According to r2SCAN meta-GGA, a two-dimensional crystal of lead oxide (PbO) (ε_biax = +1% in plane) has a CBM depth below vacuum of 1.8 eV.
According to GW (G0W0 from PBE), zincblende ZnO has a theoretical min. direct gap of 1.572 eV. Experiment gives it a band gap of 3.27 eV (zinc blende).